orthorhombic TaNiSi (Pnma), neutral Ni_{Ta}, cell size N_atoms = 24 by PBEsol -> density of states within about 0.4 eV of the Fermi level 0.551 states/eV per atom